Calculated properties

Calculations on the initial uptake of bis(cyclopentadienyl)dihydridomolybdenum after the inhibitor bis(dimethylamino)dimethylsilane (100 Pa; a layer with a one-molecule gap in each cell wherever it stays) on bare Mo(110) vs. amorphous Si₃N₄ (4.3 nm⁻² NH₂, 4.3 nm⁻² NH) (partial pressure of the precursor: 10 Pa) with transition-state theory on rev-vdW-DF2//r2SCAN+rVV10 (no better than guessing on published processes) (remark: this method missed its lab check on sticking probabilities; first steps on ideal surfaces, not a film's selectivity; one patch of a glass that a learned potential made; the slab has a lower form; this approach missed its lab check on selectivity; uptake on Mo(110) may be too high) yield a log10 of the uptake rate ratio of Mo(110) to Si₃N₄ at 150 °C of 21.3, a log10 of the uptake rate ratio of Mo(110) to Si₃N₄ at 250 °C of 18.3 and a log10 of the uptake rate ratio of Mo(110) to Si₃N₄ at 350 °C of 16.2.